crystal	system	method	remark	highest zone-center phonon [cm⁻¹]
TiSTe	sheet, -2% biaxial strain in its plane	PBE	without LO-TO splitting	364